Calculated properties

- the gas-phase reaction AsI3 + NH3 → AsI2(NH2) + HI: PBE0-D3(BJ) transition-state imaginary wavenumber (magnitude) 226 1/cm, transition-state N-H bond length (bond being broken) 1.508 Å, transition-state As-I bond length (bond being broken) 3.954 Å, transition-state I-H bond length (bond being formed) 1.758 Å, transition-state As-N bond length (bond being formed) 1.886 Å
- CH3CH(OH)CH2NCH2 adsorbed on δ-Ni2Si(100) (b < a < c setting) with Ni termination: RPBE//rev-vdW-DF2 (remark: the same calculation in rev-vdW-DF2 missed its lab check) adsorption energy, with more negative values meaning stronger binding -0.75 eV, formation energy referenced to gas-phase CH4, NH3, H2O and H2 5.00 eV
- bare Cu(111) surface, ordered monolayer of the thiol C11H24S (R-SH → RS* + ½ H2, R = undecyl), 5.21 × 10¹⁴ molecules/cm², 2 per cell: BEEF-vdW on rev-vdW-DF2 geometries (remark: not checked against measurements) φ (uncoated substrate) 4.99 eV
- gaseous tris(methylcyclopentadienyl)scandium (Sc(MeCp)3), C atom (bonded to 3 C and Sc; one of 3 alike), one molecule in free space: r2SCAN on r2SCAN+rVV10 geometries Bader charge on C in the ground state -0.08 e, Bader charge of C with the core hole (hole charge included) -1.26 e
- scandium trialuminide (Al3Sc) (Pm-3m), L12, pulled along [100], free to relax laterally and in shear: PBEsol (remark: past the first instability in r2SCAN) tensile stress (true) at 15% extension 15.0 GPa, tensile stress (true) at 17.5% extension 15.8 GPa, tensile stress (true) at 20% extension 16.7 GPa, tensile stress (true) at 22.5% extension 17.5 GPa, tensile stress (true) at 25% extension 18.0 GPa, tensile stress (true) at 27.5% extension 18.3 GPa
- monoclinic P21/c Hf0.5Zr0.5O2 with 9.38% cation-site Mn doping and 4.69% of O sites vacant for charge compensation, σ = 0, single SQS configuration, Zr15Hf14Mn3O61: r2SCAN+rVV10 CN_eff(Mn) 5.7, mean bond length of manganese atoms 2.160 Å, CN_eff(Hf) 6.5, mean bond length of hafnium atoms 2.113 Å, CN_eff(Zr) 6.5, mean bond length of zirconium atoms 2.134 Å
- clean 2×1-reconstructed Si(001) surface, band of the bend of SiH bonded to two Cl and Ge (the lower in wavenumber of 2 such; one mode per cell) at the reacting site after the step SiH2Cl2(g) → SiHCl2* + H* (at the two atoms of one dimer (bare Ge and bare Ge)), computational cell 2.4 nm² in area: rev-vdW-DF2 (remark: the product may have lower forms) band position (harmonic approximation) 701 1/cm
- GeS2 in the amorphous state, reaction Ge-S + H2O → Ge-OH + H-S of one molecule with one Ge-S bond, for one representative 2.26 Å Ge–S bond, attacked Ge coordinated by 4 S, leaving S by 2 Ge, Ge–S–Ge angle 82°: PBE0-D3(BJ) on r2SCAN+rVV10 geometries (remark: barely checked against measurements; a learned potential made the glass; probably about 0.2 eV too low, to judge by coupled cluster on molecules) ETS (vs. free gas + empty glass) 0.87 eV, barrier to reaction from the molecule's energetically most favourable state beside the bond 0.87 eV
- layered hexagonal (held flat) AlN with In on 8.33% of the cation sites, clamped to the wurtzite phase's (0001) plane at +1% biaxial strain, one quasi-random Al44In4N48 cell: HSE06 on r2SCAN+rVV10 geometries (remark: not checked against measurements) relative energy (wurtzite film = 0) 394.1 meV per formula unit
- reaction MoO2Cl2(g) + 5 SiH3Cl(g) → MoSi2(s) + SiCl2(g) + 2 SiO(g) + 5 H2(g) + 5 HCl(g): RPBE//rev-vdW-DF2 (remark: this method missed its lab check, putting depositions too far uphill) reaction energy from total electronic energies 5.39 eV, Gibbs free energy change at 200 °C for gaseous reactants and products each at 1 bar 1.07 eV, Gibbs free energy change at 300 °C for gaseous reactants and products each at 1 bar 0.25 eV, Gibbs free energy change at 400 °C for gaseous reactants and products each at 1 bar -0.59 eV
- amorphous InGaZnO_x (In/Ga/Zn molar ratio 2/1/1), O atom (bonded to 3 In and 1 Zn; 2.75 Å from the defect) at interstitial H (charge -1; as H on metal; nearest metals Zn at 1.6 Å, Ga at 1.8 Å, In at 3.0 Å, In at 3.2 Å and Zn at 3.3 Å): HSE06 on r2SCAN geometries (remark: such values missed their lab check; a learned potential made the glass; usually not the lowest form at this charge) nuclear quadrupole coupling constant C_Q of ¹⁷O 3.94 MHz
- wurtzite ZnO with 50% Mg on the cation sublattice, (0001) film, in-plane biaxial strain -2%, a single quasi-random Zn24Mg24O48 configuration: r2SCAN+rVV10 CN_eff(Zn) 4.0, mean bond length of zinc atoms 1.961 Å, CN_eff(Mg) 4.0, mean bond length of magnesium atoms 1.948 Å, CN_eff(O) 4.0, mean bond length of oxygen atoms 1.955 Å
- InGaZnO4 (P2/m), N migration by the interstitial mechanism, with its cations ordered, path: the lowest for long-range travel along one line, charge +3: PBEsol (remark: a rival form or path lies close; not checked against measurements) minimum eigenvalue of ΔPij = Pij(saddle) − ⟨Pij(ground state)⟩, averaged over orientations, P being the elastic dipole tensor (positive for expansion) -7.2 eV, intermediate principal component of the activation elastic dipole, saddle point minus orientation-averaged ground state (positive if it expands the crystal) -5.9 eV, largest eigenvalue of ΔPij = Pij(saddle) − ⟨Pij(ground state)⟩ averaged over orientations (positive for lattice expansion) 2.1 eV
- one Mo atom on free-standing monolayer 1H-MoSe2 with O in place of one Se of the upper face, at the transition state for passing through: r2SCAN+rVV10 structural deformation energy of the sheet 2.59 eV
- amorphous-phase Rh80P20, melt-quench model: r2SCAN on PBEsol geometries (remark: a learned potential made the glass) electronic DOS N(εF) per atom 1.1 states/(eV atom)
- amorphous SiO2 with an orthorhombic Hf0.5Zr0.5O2(100) overlayer, Hf atom (bonded to 7 O at 2.06 to 2.46 Å; 2.0 Å from the defect's centre; 1.4 Å into the orthorhombic Hf0.5Zr0.5O2 from the interface) at an O vacancy (charge +2; 0.3 Å into the orthorhombic Hf0.5Zr0.5O2 from the interface) in a stack: r2SCAN ΔSCF on HSE06 geometries (remark: atoms' shifts narrowly missed their lab check; one small model of the interface; the alloy is an ordered stand-in; includes a wider rearrangement of the stack; atoms move off their sites; the defect has rebonded away from its first site; the frozen core made Hf's shifts 21% too large in test molecules) Hf 4f core-level shift relative to the same atom in the defect-free structure 0.66 eV
- Gd-doped layered hexagonal AlN (33.3% of cation sites, layers held flat), εxx = εyy = +2% referred to the wurtzite phase's (0001) plane, one SQS realization, Al32Gd16N48: r2SCAN+rVV10 mean Bader charge on Al atoms 2.48 e, mean Bader charge on Gd atoms 1.85 e, mean Bader charge on N atoms -2.27 e
- polar orthorhombic HfO2 (space group 29) with cation-site Er at 6.25% and compensating O vacancies on 1.56% of the O sublattice, (111) film, in-plane biaxial strain -2%, a single quasi-random Hf30Er2O63 configuration: HSE06 on r2SCAN+rVV10 geometries (remark: not checked against measurements; 4f levels left out) calculated electronic band gap (counting any defect levels) 4.9 eV
- TDMAH adsorbed on clean Pd(111), associative (non-dissociative) adsorption at 0.95 nm⁻²: rev-vdW-DF2 (remark: the same calculation in r2SCAN+rVV10 missed its lab check) Ead (negative values indicate attraction to the surface) -3.02 eV
- BH2Cl adsorbed on Mo(321): r2SCAN+rVV10//rev-vdW-DF2 (remark: the same calculation in rev-vdW-DF2 missed its lab check on binding energies; some starts fell apart, so it may be short-lived) harmonic free energy of adsorption at 10 Pa and 200 °C -1.69 eV, harmonic free energy of adsorption at 10 Pa and 300 °C -1.43 eV, harmonic free energy of adsorption at 10 Pa and 400 °C -1.17 eV
- a-GaZnO (Ga:Zn = 1:5), Zn atom (bonded to 4 O; 2.78 Å from the defect) at interstitial H (charge -1; as H on metal; nearest metals Zn at 1.6 Å, Zn at 1.7 Å, Zn at 2.2 Å, Zn at 2.8 Å and Zn at 3.2 Å): HSE06 on r2SCAN geometries (remark: such values missed their lab check; a learned potential made the glass; usually not the lowest form at this charge; includes a lasting rearrangement of the glass; the sign means little, as η is near 1) QCC C_Q for Zn-67 21.8 MHz
- Ru(10-11) with adsorbed CHCCHCCCHCHO: RPBE//rev-vdW-DF2 (remark: the same calculation in rev-vdW-DF2 missed its lab check on binding energies) harmonic free energy of adsorption at 10 Pa and 200 °C -3.60 eV, harmonic free energy of adsorption at 10 Pa and 300 °C -3.25 eV, harmonic free energy of adsorption at 10 Pa and 400 °C -2.89 eV
- Si dangling bond (backed by three O) near the interface of nitrided SiO2 on Si0.75Ge0.25(110) strained to Si, a-SiO2 side of interface 1, d = 6.1 Å: HSE06 (remark: one site in one model) net spin polarization N↑ − N↓ in charge state +1 0.00 μ_B, shortest bond distance from the Si atom, to a neighbouring O, charge state +1 1.542 Å, partial charge of the silicon atom from intrinsic atomic orbitals, charge state +1 1.92 e
- corundum-type gallia, interstitial Fe atom, growth conditions chosen to minimise the dopant's formation energy, Fe chemical potential 0 eV referenced to the element: r2SCAN with HSE06 band edges (remark: a lower state may be missing; an unsure finite-size correction; not checked against measurements) charge-state +4 formation energy (EF at the VB maximum) -7.21 eV, charge-state +3 formation energy (EF at the VB maximum) -6.00 eV, formation energy with the Fermi level at midgap 0.96 eV